Simulation summary

Crystal & Symmetry & System & expt. & Theory & Remark & Result \\
\hline
Ba4In2Te2S5 & P4/mbm & - & - & r²SCAN+rVV10 & - & vibrational contribution to the free energy at 50 K 24 meV per atom; vibrational contribution to the free energy at 100 K 18 meV per atom; vibrational contribution to the free energy at 200 K -7 meV per atom; vibrational contribution to the free energy at 298 K -43 meV per atom; vibrational contribution to the free energy at 600 K -198 meV per atom; vibrational contribution to the free energy at 1000 K -463 meV per atom \\
LaMgMnSnO6 & Pc & - & - & r²SCAN+U & without LO-TO splitting & top zone-centre optical mode 712 cm⁻¹ \\
3R-tungsten(IV) sulfide & - & - & - & r²SCAN+rVV10 & - & W c-axis RMS displacement at 298 K 0.076 Å; square root of the mean-square displacement (MSD) of W along an axis normal to c at 298 K 0.055 Å; S c-axis RMS displacement at 298 K 0.080 Å; square root of the mean-square displacement (MSD) of S along an axis normal to c at 298 K 0.069 Å \\
BiSr₃O₃Cl₃ & Pnma & - & - & r2SCAN & - & vibrational contribution to the free energy at 50 K 38 meV per atom; vibrational contribution to the free energy at 100 K 33 meV per atom; vibrational contribution to the free energy at 200 K 14 meV per atom; vibrational contribution to the free energy at 298 K -15 meV per atom; vibrational contribution to the free energy at 600 K -146 meV per atom; vibrational contribution to the free energy at 1000 K -378 meV per atom \\
ZnAlF₅·2H₂O & Imma & - & - & r2SCAN & - & energy above hull (E_hull) 0.0 meV per atom; cohesive energy 4.17 eV per atom; density 3.08 g/cm^3 \\
Hf3TiO8 & I-42m & - & - & r2SCAN & without LO-TO splitting & top zone-centre optical mode 755 cm⁻¹ \\
CoGeB₂O₆ & R3̄ & - & - & r²SCAN+U and HSE06 & - & static relative permittivity 8.6 \\
GaInMgSe₄ & I4̄ & at 300 K & - & r²SCAN+rVV10 & - & lattice thermal conductivity along the a axis 4.3 W/(m K); κ_lat (b axis) 4.3 W/(m K); lattice thermal conductivity along the c axis 6.7 W/(m K) \\
Lu₂GeO₅ & Pnma & at 300 K & - & r2SCAN & - & cubic anharmonic force as a percentage of the harmonic force at classical thermal displacements 14; 4ph percentage of the scattering rate of heat-carrying modes 3; percentage of lattice thermal conductivity from wave-like tunnelling 5 \\
Al₂BaGeS₆ & P1 & - & - & r2SCAN & without LO-TO splitting & top zone-centre optical mode 479 cm⁻¹ \\
SnBa₂ & Pnma & mobile electrons & - & HSE06 with spin–orbit coupling & - & 600 K Seebeck coefficient when doped to 1e+18 carriers per cubic centimeter -286 μV/K; 600 K Seebeck coefficient when doped to 1e+19 carriers per cubic centimeter -251 μV/K; 600 K Seebeck coefficient when doped to 1e+20 carriers per cubic centimeter -108 μV/K; 600 K Seebeck coefficient when doped to 1e+21 carriers per cubic centimeter -58 μV/K \\
Pr₂Br₅ & P2₁/m & - & - & r²SCAN+rVV10 & - & r.m.s. amplitude of vibration of praseodymium parallel to the a axis at 298 K 0.119 Å; rms displacement of Pr along the b axis at 298 K 0.094 Å; Pr c-axis RMS displacement at 298 K 0.108 Å; r.m.s. amplitude of vibration of bromine parallel to the a axis at 298 K 0.118 Å; rms displacement of Br along the b axis at 298 K 0.118 Å; Br c-axis RMS displacement at 298 K 0.118 Å \\
scandium oxysulphide & P6₃/mmc & - & - & r2SCAN & - & ν of the strongest IR band 418 cm⁻¹; integrated molar absorption coefficient of the strongest IR band 2743 km/mol; total infrared intensity 5125 km/mol; highest polar longitudinal optical phonon frequency 620 cm⁻¹ \\
Ni₃Ca₂O₈ & C2/m & - & - & r²SCAN+U & - & electron polaron coupling constant α 1.52; polaron binding energy E_pol (electron) 96 meV; polaronic electron mass 3.1 m₀; effective LO phonon energy ħω_LO 61 meV \\
Ag2Ga2GeO6 & C2/m & - & - & r2SCAN & - & vibrational contribution to the free energy at 50 K 66 meV per atom; vibrational contribution to the free energy at 100 K 64 meV per atom; vibrational contribution to the free energy at 200 K 54 meV per atom; vibrational contribution to the free energy at 298 K 36 meV per atom; vibrational contribution to the free energy at 600 K -53 meV per atom; vibrational contribution to the free energy at 1000 K -227 meV per atom \\
delafossite RhCuO₂ & - & - & - & r²SCAN with spin–orbit coupling & The undoped crystal's own electrons and holes change the coefficient by 10 μV/K or more up to 10¹⁹ per cm³ at 900 K, and the second set's often at heavier doping and lower temperature too. Those values, of which some even have their sign reversed, hang on the gap, and on giving electrons and holes the same relaxation time. r2SCAN usually makes a gap too narrow. HSE06 gives these bands a gap of 2.26 eV & σ_a/τ (undoped, 600 K) 0.0020 ×10¹⁸ per Ω m s; σ_a/τ (undoped, 900 K) 0.086 ×10¹⁸ per Ω m s; undoped conductivity σ along lattice vector c divided by scattering time τ at 600 K 0.0018 ×10¹⁸ per Ω m s; undoped conductivity σ along lattice vector c divided by scattering time τ at 900 K 0.076 ×10¹⁸ per Ω m s \\
Al2WO6 & P-31m & holes & - & HSE06 with spin–orbit coupling & - & 900 K Seebeck coefficient when doped to 1e+18 carriers per cubic centimeter 727 μV/K; 900 K Seebeck coefficient when doped to 1e+19 carriers per cubic centimeter 529 μV/K; 900 K Seebeck coefficient when doped to 1e+20 carriers per cubic centimeter 337 μV/K; 900 K Seebeck coefficient when doped to 1e+21 carriers per cubic centimeter 177 μV/K \\
Na3AlF6 & Immm & holes & - & r²SCAN with spin–orbit coupling & - & 600 K Seebeck coefficient when doped to 1e+18 carriers per cubic centimeter 872 μV/K; 600 K Seebeck coefficient when doped to 1e+19 carriers per cubic centimeter 674 μV/K; 600 K Seebeck coefficient when doped to 1e+20 carriers per cubic centimeter 475 μV/K; 600 K Seebeck coefficient when doped to 1e+21 carriers per cubic centimeter 276 μV/K \\
Mg2RhIrO6 & R3 & at 300 K & - & r2SCAN & - & lattice thermal conductivity along the a axis 11 W/(m K); κ_lat (b axis) 11 W/(m K); lattice thermal conductivity along the c axis 13 W/(m K) \\
MgAg₂P₂S₆ & C2/c & - & - & r²SCAN+rVV10 & - & r.m.s. amplitude of vibration of silver parallel to the a axis at 298 K 0.124 Å; rms displacement of Ag along the b axis at 298 K 0.125 Å; Ag c-axis RMS displacement at 298 K 0.294 Å; r.m.s. amplitude of vibration of magnesium parallel to the a axis at 298 K 0.113 Å; rms displacement of Mg along the b axis at 298 K 0.108 Å; Mg c-axis RMS displacement at 298 K 0.130 Å \\
NiIr2 & Immm & - & - & r2SCAN & - & unscreened plasma frequency 6.3 eV; root mean square electron velocity on the Fermi surface 0.45 ×10⁶ m/s; total DOS at the Fermi level (both spins) 0.99 per eV per atom; electron–phonon coupling constant λ 0.37; transport EPC parameter 0.39; phonon energy at which the cumulative transport electron-phonon coupling reaches half its total 19 meV \\
magnesium hexafluoroantimonate & C2 & - & - & r²SCAN and r²SCAN+rVV10 & signs depend on the cell's orientation & r32 Pockels coefficient -0.03 pm/V; r63 Pockels coefficient 0.02 pm/V \\
Al₂NiTb & Cmcm & - & - & r2SCAN & - & T_c (μ* = 0.10, no 4f moments) 0.00 K; T_c (μ* = 0.16, no 4f moments) 0.00 K \\
TiB & Pnma & - & linear thermal expansion coefficient = 8.6 10⁻⁶/K & r2SCAN & - & coefficient of thermal expansion (CTE) in the a direction at room temperature 5.5 ppm/K; axial thermal expansivity (1/b)(db/dT) at room temperature 5.5 ppm/K; axial thermal expansivity α_c at room temperature 6.9 ppm/K \\